compound  space group  theory  average distance from the Pb site to its 2 nearest neighbors [Å]
CsRb3Pb2Sn2  Pm  DFT (PBEsol)  2.998
Ca8Ni3Pb  Pm  r2SCAN meta-GGA  2.684
monoclinic barium lead arsenide (BaPbAs)  P21/m, No. 11  r2SCAN meta-GGA  3.223
Sr2PbO2S2  C2/m  r2SCAN meta-GGA  2.078
Pb2H4O2SSe  Pc  r²SCAN+rVV10  2.189